DFT results

| Crystal | Symmetry | System | Functional | Electron effective mass [m_e] |
|---|---|---|---|---|
| Mg$_2$SnGeO$_6$ | No. 146 | +0.5% biaxial strain in the (0001) plane | GGA-PBE | 0.30 |
| GeSiC$_2$ | No. 156 | - | r²SCAN | 0.36 |
| InGa$_5$N$_6$ | No. 8 | - | GGA-PBEsol | 0.14 |
| Ca$_2$BiH | No. 187 | at 6 GPa | r²SCAN | 1.06 |